First-principles data

| formula | case | theory | remark | result |
|---|---|---|---|---|
| amorphous InGaZnO₄ surface at a coverage of 6.9 OH per nm² | Zn atom (in HOZn; bonded to O, and to 3 O of the surface) of the adsorbed product of the step O-ZnEt* + H2O → O-Zn(OH)* + C2H6 (earlier: ZnEt2 binds at O-H and loses Et as C2H6), adsorbed at a surface density of 0.86 × 10¹⁴ per cm² | r2SCAN ΔSCF on r2SCAN+rVV10 geometries | its lab check passed, but had no case like this; one small patch, and a learned potential made the glass; the surface is metastable, as it has a lower form; the product may have lower forms | XPS chemical shift of Zn 2p3/2 from the substrate component 0.98 eV; Zn 2p3/2 core-level shift excluding final-state screening, relative to the same line of the substrate 0.63 eV; final-state contribution to the Zn 2p3/2 core-level shift relative to the substrate peak 0.35 eV |
| hydroxylated wurtzite ZnO(0001), with 5.6 bridging OH per nm² | surface Zn atom (bonded to 5 O; 1.2 Å below the adsorbate-free surface's top heavy atom; one of 2 alike) beside reacted H2S (split into SH (on Zn) and H (on O)), coverage 0.92 per nm² | r2SCAN ΔSCF on r2SCAN+rVV10 geometries | its lab check passed, but had no case like this; the slab has an unscreened polarization field; the slab's own field lowers the top's lines by roughly 0.2 eV against the substrate's; other products may be lower | XPS chemical shift of Zn 2p3/2 from the substrate component 0.22 eV; Zn 2p3/2 core-level shift excluding final-state screening, relative to the same line of the substrate -0.14 eV |